At the r²SCAN+rVV10 level, intermetallic Ti3Tc2Zn (space group P-3m1) shows a ρ_calc of 7.60 g cm⁻³, a formation energy with respect to competing phases of 6 meV atom⁻¹, a cohesive energy of 5.44 eV per atom and a Fermi-level density of states of 0.65 per eV per atom.
At the hybrid DFT (HSE06) level, Cu3Ni4SnV16O48 (space group C2) shows a ρ_calc of 3.63 g cm⁻³ and a formation energy with respect to competing phases of 25 meV atom⁻¹.
According to DFT (r2SCAN), the bismuth magnesium vanadium oxide BiMg2VO6 (space group Cmcm) has a ρ_calc of 5.07 g cm⁻³, a formation energy with respect to competing phases of 6 meV atom⁻¹ and a cohesive energy of 5.22 eV per atom. Experiment gives it a density of 5.093 g/cm³ (single crystal, calculated from X-ray cell, single-crystal X-ray diffraction).
According to DFT (LDA), Chevrel-phase NaMo6Se8 has a ρ_calc of 6.95 g cm⁻³, a formation energy with respect to competing phases of 31 meV atom⁻¹ and a Fermi-level density of states of 0.60 per eV per atom.
At the r²SCAN+rVV10 level, Eu3HgO (space group Pm-3m) shows a ρ_calc of 9.12 g cm⁻³, a formation energy with respect to competing phases of 11 meV atom⁻¹, a cohesive energy of 3.66 eV per atom and a Fermi-level density of states of 1.26 per eV per atom.
At the DFT (r2SCAN) level, the yttrium tungsten oxide Y2W2O7 (space group I41md) (nonmagnetic calculation) shows a ρ_calc of 8.33 g cm⁻³, a cohesive energy of 6.82 eV per atom and a Fermi-level density of states of 0.047 per eV per atom.
At the DFT (r2SCAN) level, Ti2ZnN MAX phase shows a ρ_calc of 5.58 g cm⁻³, a formation energy with respect to competing phases of 37 meV atom⁻¹, a cohesive energy of 5.04 eV per atom and a Fermi-level density of states of 0.47 per eV per atom.
According to DFT (r2SCAN), CaHf3N4 (space group Cmmm) has a ρ_calc of 10.84 g cm⁻³, a formation energy with respect to competing phases of 25 meV atom⁻¹, a cohesive energy of 6.89 eV per atom and a Fermi-level density of states of 0.20 per eV per atom.
At the DFT (r2SCAN) level, the strontium zinc oxide Sr2Zn3O5 (space group Amm2) shows a ρ_calc of 5.16 g cm⁻³, a formation energy with respect to competing phases of 107 meV atom⁻¹ and a cohesive energy of 4.30 eV per atom.
According to DFT (r2SCAN), Rb2TiSi6O15 (space group Cc) has a ρ_calc of 3.04 g cm⁻³, a formation energy with respect to competing phases of -4 meV atom⁻¹ and a cohesive energy of 6.19 eV per atom.
At the rev-vdW-DF2 level, ZnSbI (space group Cmcm) shows a ρ_calc of 5.07 g cm⁻³ and a formation energy with respect to competing phases of 6 meV atom⁻¹.
According to r²SCAN+rVV10, PaMnSi2 (space group Cmcm) has a ρ_calc of 8.45 g cm⁻³, a formation energy with respect to competing phases of 10 meV atom⁻¹, a cohesive energy of 5.53 eV per atom and a Fermi-level density of states of 0.96 per eV per atom.
At the r²SCAN+U level, the magnesium manganese niobium oxide Mg2MnNb2O8 (space group C2/c) shows a ρ_calc of 4.68 g cm⁻³ and a formation energy with respect to competing phases of 4 meV atom⁻¹.
At the revTPSS level, intermetallic ScTi2Al5 (space group I4/mmm) shows a ρ_calc of 3.46 g cm⁻³ and a Fermi-level density of states of 0.56 per eV per atom.
According to r²SCAN+U, Ba24TiV7O40 (space group I-4m2) has a ρ_calc of 5.73 g cm⁻³ and a formation energy with respect to competing phases of 3 meV atom⁻¹.
At the r²SCAN+rVV10 level, CdAlSbS (space group Pca21) shows a ρ_calc of 4.56 g cm⁻³, a formation energy with respect to competing phases of 47 meV atom⁻¹ and a cohesive energy of 3.27 eV per atom.
At the DFT (r2SCAN) level, the cobalt nickel arsenide CoNiAs2 (space group P-3m1) shows a ρ_calc of 8.07 g cm⁻³, a formation energy with respect to competing phases of 42 meV atom⁻¹, a cohesive energy of 3.99 eV per atom and a Fermi-level density of states of 0.57 per eV per atom.
According to DFT (r2SCAN), intermetallic Mn2Fe3Ga3 (space group C2/m) has a ρ_calc of 7.71 g cm⁻³, a formation energy with respect to competing phases of 147 meV atom⁻¹, a cohesive energy of 3.66 eV per atom and a Fermi-level density of states of 0.58 per eV per atom.
At the DFT (r2SCAN) level, Ge2SiO6 (space group Ibam) shows a ρ_calc of 3.30 g cm⁻³, a formation energy with respect to competing phases of 76 meV atom⁻¹ and a cohesive energy of 5.42 eV per atom.
At the DFT (r2SCAN) level, intermetallic NiRu2Al3 (space group Cmmm) shows a ρ_calc of 7.40 g cm⁻³, a formation energy with respect to competing phases of -16 meV atom⁻¹, a cohesive energy of 5.45 eV per atom and a Fermi-level density of states of 0.22 per eV per atom.
According to DFT (r2SCAN), Zr5C3Bi2 (space group R-3m) has a ρ_calc of 8.58 g cm⁻³, a formation energy with respect to competing phases of 2 meV atom⁻¹, a cohesive energy of 6.40 eV per atom and a Fermi-level density of states of 0.38 per eV per atom.
According to DFT (r2SCAN), Sr2FeAlO6 (space group P4/mmm) has a ρ_calc of 5.38 g cm⁻³, a formation energy with respect to competing phases of 19 meV atom⁻¹, a cohesive energy of 5.49 eV per atom and a Fermi-level density of states of 0.24 per eV per atom.
According to r²SCAN+rVV10, defect chalcopyrite CdGa2Te4 (space group I-4) has a ρ_calc of 5.66 g cm⁻³, a formation energy with respect to competing phases of -16 meV atom⁻¹ and a cohesive energy of 2.93 eV per atom. When it is measured, the density is 5.63 g/cm³ (defect chalcopyrite, 298 K).
According to DFT (r2SCAN), AcNb4O6 (space group P4/mmm) has a ρ_calc of 8.11 g cm⁻³, a formation energy with respect to competing phases of 2 meV atom⁻¹, a cohesive energy of 6.89 eV per atom and a Fermi-level density of states of 0.34 per eV per atom.
According to DFT (r2SCAN), the cobalt beryllium boride Co2BeB2 (space group P4/mbm) has a ρ_calc of 6.42 g cm⁻³, a formation energy with respect to competing phases of 12 meV atom⁻¹, a cohesive energy of 5.40 eV per atom and a Fermi-level density of states of 0.30 per eV per atom.
At the r²SCAN+rVV10 level, Nb3GaC2 (space group P63/mmc) shows a ρ_calc of 7.78 g cm⁻³, a formation energy with respect to competing phases of -13 meV atom⁻¹, a cohesive energy of 7.12 eV per atom and a Fermi-level density of states of 0.24 per eV per atom.
According to r²SCAN+rVV10, the nickel rhodium sulfide NiRh2S4 (space group Fd-3m) has a ρ_calc of 5.84 g cm⁻³, a formation energy with respect to competing phases of 8 meV atom⁻¹, a cohesive energy of 4.72 eV per atom and a Fermi-level density of states of 0.53 per eV per atom.
According to DFT (r2SCAN), intermetallic Rh3SnBi2 (space group Cmcm) has a ρ_calc of 11.49 g cm⁻³, a formation energy with respect to competing phases of 8 meV atom⁻¹, a cohesive energy of 4.29 eV per atom and a Fermi-level density of states of 0.48 per eV per atom.
According to r²SCANh, the lithium gold protactinium selenide Li12AuPa3Se16 (space group C2) has a ρ_calc of 5.37 g cm⁻³ and a formation energy with respect to competing phases of 53 meV atom⁻¹.
According to r²SCAN+D4, Hg2SiO4 (space group Fddd) has a ρ_calc of 8.36 g cm⁻³ and a formation energy with respect to competing phases of 11 meV atom⁻¹.
At the DFT (r2SCAN) level, the calcium aluminum oxide CaAl4O7 (space group C2/c) shows a ρ_calc of 2.90 g cm⁻³, a formation energy with respect to competing phases of 3 meV atom⁻¹ and a cohesive energy of 6.34 eV per atom. In the lab, it shows a density of 2.9 g/cm³ (monoclinic, theoretical density).
According to DFT-PBEsol, MnP-type MoAs has a ρ_calc of 8.95 g cm⁻³, a formation energy with respect to competing phases of 35 meV atom⁻¹ and a Fermi-level density of states of 0.55 per eV per atom.